Calculated properties

Formula & Symmetry & System & Functional & Remark & Result \\
\hline
the aqueous reaction NH2OH + GeH3(GeH3) → GeH2(GeH3)(ONH2) + H2 & - & undissociated molecules at 1 mol/L in pure water, no explicit solvent & LC-ωPBE-D3(BJ)/SMD//B3LYP-D4 & checked against only a few measurements & Gibbs energy of reaction at 25 °C 15.4 kJ/mol \\
zinc-blende Si$_{0.5}$Ge$_{0.5}$ & - & pair made of interstitial hydrogen and substitutional tin on the germanium site, an ordered alloy, charge 0, spin 1/2, about C3v symmetry, nucleus: Sn with 4 Si at 2.55 to 2.85 Å, part of the defect and with the most spin & r2SCAN on HSE06 geometries & this charge is never the stable one; sensitive to the k-mesh & net spin on the atom (in its Voronoi cell) 0.211 electrons \\
In-Zn-O in the amorphous phase (In:Zn at. ratio 1:1) & - & Zn atom (bonded to 4 O; 3.74 Å from the defect) at an O vacancy holding one H (charge -1; as H on metal; the missing O was bonded to 1 In and 2 Zn; nearest metals Zn at 1.7 Å, Zn at 1.9 Å, In at 2.1 Å, Zn at 3.3 Å and Zn at 3.5 Å) & HSE06 on r2SCAN geometries & such values missed their lab check; a learned potential made the glass; it may ionize in a larger cell; metals trap two of the electrons, and in HSE06 such forms are almost never as stable as charge +1 & quadrupole coupling C_Q of ⁶⁷Zn 26.7 MHz \\
gaseous PdCl2(cod) & - & name: dichloro(1,5-cyclooctadiene)palladium & B2GP-PLYP-D3(BJ)//ωB97X-D3(BJ) & not checked against measurements & vertical ionization energy 9.08 eV; adiabatic ionization energy 8.56 eV; vertical electron affinity 1.20 eV; adiabatic electron affinity (the anion is rearranged) 1.72 eV; anion vertical detachment energy (the anion is rearranged) 3.23 eV \\
unmodified aluminum (111) & - & ordered monolayer of the sulfonic acid C12H26O3S (R-SO3H → RSO3* + ½ H2, R = dodecyl), surface density 3.63 molecules per nm², 1 in each cell & rev-vdW-DF2 & this kind of calculation missed its lab check; such changes were mostly too negative; a thicker slab binds a little more weakly & change in work function on coating -1.10 eV \\
indium gallium zinc oxide & R3m & substitutional nitrogen on the oxygen site, ordered crystal model, O site in a 3 Ga/1 Zn coordination shell, defect charge q = -1, N$_{def}$ = 1×10^20 cm^-3, phonon-electron scattering omitted & PBEsol (partly with r2SCAN force constants) + T-matrix and Boltzmann transport & the same calculation in r2SCAN missed its lab check on dopants that give free carriers; the defect's scattering is probably a little low; the real, disordered material conducts heat much less well & lattice thermal conductivity at 300 K (along c) 16.1 W/(m K) \\
hydroxylated α-cristobalite SiO$_2$(101) (4.9 OH/nm², single silanols) & - & etch step (*O)3Si(NH2) + HF(g) + H2O(g) → (*O)3SiF + H2O(g) + NH3(g) (HF replacing NH2, with H2O as the proton's relay), A$_{cell}$ = 1.63 nm² & rev-vdW-DF2//r2SCAN+rVV10 & r2SCAN+rVV10 missed its lab check on barriers; a higher saddle may lie on the way; a proton is already shared or passed in the adsorbed state; other bonds change too & activation barrier (from the adsorbed state) 0.72 eV \\
β-Si$_3$N$_4$(0001) with OH at 6.0 × 10¹⁴ cm⁻² and NH at 6.0 × 10¹⁴ cm⁻² & - & ordered monolayer of the silanetriol C12H25F3O3Si (O-H* + R-Si(OH)3 → O-Si(OH)2R* + H2O, R = 12,12,12-trifluorododecyl), surface density 2 molecules per nm², 1 in each cell & rev-vdW-DF2 & the silanes aren't cross-linked & number of gauche bonds in the tails 0 per cell; mean number of bonds to the surface 1 per molecule; bond length from the molecule's Si to the surface's O 1.65 Å \\
rhodium silicide & Pnma & vacancy-assisted platinum migration, substitutional on the Si site, paired with a Si vacancy, b < a < c setting, chemical potentials limited by the elemental phases or spontaneous vacancy formation, competing compounds neglected & RPBE on r2SCAN geometries & the same calculation in r2SCAN missed its lab check; an upper bound; diffusion in real samples may be far faster & activation energy of diffusion with equilibrium vacancies (Rh-rich) 1.37 eV; activation energy of diffusion with equilibrium vacancies (Si-rich) 2.95 eV \\
theta-tantalum nitride & P-6m2 & pair made of the nitrogen vacancy and substitutional sulfur on the nitrogen site, at the lowest point of the migration energy curve & RPBE & a rival form or path lies close; not checked against measurements & relaxation volume 9.6 Å³ \\
GaN(0001) slab with a mixed top termination of 75% Ga–OH and 25% Ga–H$_2$O & - & surface O atom (bonded to 2 H and Ga; donating 2 H bonds to O; level with the adsorbate-free surface's top heavy atom; one of 2 alike) beside the adsorbed product of the step O-H* + ZnEt2 → O-ZnEt* + C2H6, adsorbed at an areal density of 0.95/nm² & PBEsol ΔSCF on r2SCAN+rVV10 geometries & its lab check passed, but had no case like this; the slab has an unscreened polarization field; the surface is metastable, as it has a lower form; the slab's own field lowers the top's lines by roughly 0.2 eV against the substrate's; the product may have lower forms & core-level O 1s binding energy (from the vacuum level of the adsorbate-free surface, calibrated to one measured line) 538.05 eV \\
Ga-Zn-O in the amorphous phase (Ga:Zn at. ratio 1:5) & - & O atom (bonded to 1 Ga and 3 Zn; 2.80 Å from the defect) at an O vacancy (charge 0; the missing O was bonded to 1 Ga and 2 Zn; nearest metals Zn at 1.6 Å, Zn at 1.6 Å, Ga at 2.4 Å, Zn at 2.7 Å and Zn at 2.8 Å) & r2SCAN & not checked against measurements; a learned potential made the glass; with the core hole its sign may differ & initial-state O 1s binding-energy shift (relative to its element's mean in the defect-free film) 0.40 eV; initial-state O 1s binding-energy shift (relative to the same atom without the defect) 0.23 eV \\
bare NiSi(010), in the setting Pnma, whose b is the shortest axis & - & N atom (bonded to H and 2 C, and to Si of the surface) of intact adsorbed pyrrole, coverage 0.89 per nm² & r2SCAN ΔSCF on r2SCAN+rVV10 geometries & its lab check passed, but had no case like this; the thin slab distorts; the surface is metastable, as it has a lower form & core-level N 1s binding energy (from the Fermi level, calibrated to one measured line) 400.57 eV \\
bare m-ZrO$_2$(-111) surface & - & Cl atom (in Cl3Ti; bonded to Ti, and to Zr of the surface) of the adsorbed product of the step TiCl3* → TiCl2* + Cl* (earlier: TiCl4 dissociates at its bond to Cl), adsorbed at an areal density of 0.75/nm² & PBEsol ΔSCF on r2SCAN+rVV10 geometries & not checked against measurements; the product may have lower forms & core-level Cl 2p3/2 binding-energy shift (relative to Cl bonded to Ti in gaseous TiCl4) -1.69 eV \\
amorphous In-Ga oxide (In:Ga = 1:2) & - & O atom (bonded to 3 Ga; 2.67 Å from the defect) at interstitial H (charge -1; as H on metal; nearest metals Ga at 1.5 Å, Ga at 2.5 Å, Ga at 3.0 Å, Ga at 3.1 Å and Ga at 3.3 Å) & HSE06 on r2SCAN geometries & such values missed their lab check; a learned potential made the glass; usually not the lowest form at this charge & quadrupole coupling C_Q of ¹⁷O 5.61 MHz \\
single Ta adatom at a densely packed step edge of V(110) & - & - & transition-state theory on RPBE with PBEsol's prefactor & the same calculation in r2SCAN+rVV10 missed its lab check on barriers; the adatom is metastable, as it's lower once it enters or rearranges the surface & rate per path of hopping along the step's foot (25 °C) 5.5e+07 s⁻¹; rate per path of hopping along the step's foot (100 °C) 4.5e+08 s⁻¹; rate per path of hopping along the step's foot (250 °C) 4.9e+09 s⁻¹; rate per path of hopping along the step's foot (400 °C) 1.8e+10 s⁻¹ \\
AlN(10-10), with one NH2 on each top Al and one H on each top N & - & etch step *Al + *NH + HF(g) + NH3(g) → *Al-F + *NH-H + NH3(g) (HF splitting its H-F bond over Al and NH, with NH3 as the proton's relay), 0.93 nm² cell & r2SCAN+rVV10 & not checked against measurements; a barrierless path may exist; a higher saddle may lie on the way; other bonds change too; the saddle covers only a later part of the step & activation barrier (from an intermediate) 0.48 eV; transition-state energy (relative to the separated reactants) -1.06 eV; overall barrier (largest rise from any state to a later one, desorption included) 0.85 eV \\
Ge–Ge bond scission by HF$_2$⁻ in water for the germanium model cluster Ge(OH)F$_2$–GeH$_3$ & - & plus 3 explicit H2O, etchant conc. 1 M, proceeding associatively & ωB97M-V/C-PCM//B3LYP-D4 & this method missed its lab check & Gibbs energy of the reactant complex relative to the separated reactants (25 °C) 28.6 kJ/mol; Gibbs energy of the first intermediate relative to the separated reactants (adduct, 25 °C) -1.1 kJ/mol; Gibbs energy of the second transition state relative to the separated reactants (Ge-F forms and 3 H transfers, 25 °C) 33.9 kJ/mol; Gibbs energy of the second intermediate relative to the separated reactants (adduct, 25 °C) -4.0 kJ/mol; Gibbs energy of the third transition state relative to the separated reactants (Ge-Ge breaks and H transfer, 25 °C) 129.5 kJ/mol; Gibbs energy of the third intermediate relative to the separated reactants (with the bond broken and a new group on the center, 25 °C) 104.8 kJ/mol \\
gaseous InMe2(NiPr2) & - & name: (diisopropylamido)dimethylindium & binary-encounter-Bethe (BEB) theory on G0W0 levels//ωB97X-D3(BJ) & not checked against measurements & electron-impact ionization rate coefficient (Maxwellian electrons, kT = 2 eV) 1.1e-15 m³/s; electron-impact ionization rate coefficient (Maxwellian electrons, kT = 3 eV) 7.4e-15 m³/s; electron-impact ionization rate coefficient (Maxwellian electrons, kT = 5 eV) 4.5e-14 m³/s; electron-impact ionization rate coefficient (Maxwellian electrons, kT = 10 eV) 2.3e-13 m³/s \\
Si-terminated HfSi(210) (lattice constants b < c < a) with adsorbed SiBr$_3$N(CH$_3$)$_2$ & - & - & rev-vdW-DF2 & this method missed its lab check & adsorption energy (negative if bound) -1.12 eV; formation energy (against CH4(g), NH3(g), SiH4(g), HBr(g) and H2(g)) -2.07 eV \\
amorphous 2:3:1 indium-gallium-zinc oxide & - & Ga atom (bonded to 4 O at 1.80 to 1.86 Å) (the higher in coupling of 2 such), melt-quench model no. 7, without defects & r2SCAN & such values missed their lab check; a learned potential made the glass & quadrupole coupling C_Q of ⁷¹Ga 18.8 MHz; field-gradient asymmetry η 0.79 \\
CH$_3$OH/Mo(110) with 2.3 acac nm⁻² preadsorbed & - & 1.75 nm² cell, acac: acetylacetonate & rev-vdW-DF2 & the layer has a lower arrangement that the search missed & net Bader charge on the adsorbate 0.00 e; work function change on adsorption -0.28 eV; highest harmonic wavenumber of the adsorbate 3056 cm-1 \\
near-interface As dangling bond backed by Al, Ga and In (one each) in an Al$_2$O$_3$ on As-terminated In$_{0.5}$Ga$_{0.5}$As(001) stack & - & 1.0 Å into the In0.5Ga0.5As from interface 2, the lower As-terminated (001) face of In0.5Ga0.5As against Al2O3, total charge 0, reaction: As-H + NH3 → As-NH2 + H2 & HISS & one path at one site in one model; an end point may not be fully relaxed; the path dips below its end; not checked against measurements & reaction energy (final less initial state) 1.62 eV \\
loss of one O atom from adsorbed CCHCH$_2$CHCCHCO to the Pt(111) surface, leaving CCHCH$_2$CHCCHC* and O* & - & - & harmonic transition-state theory on RPBE//rev-vdW-DF2 & - & log10 of the forward rate constant in s⁻¹ (200 °C) -18.9; log10 of the forward rate constant in s⁻¹ (300 °C) -13.4; log10 of the forward rate constant in s⁻¹ (400 °C) -9.5; log10 of the backward rate constant in s⁻¹ (300 °C, per site at unit coverages) 0.3 \\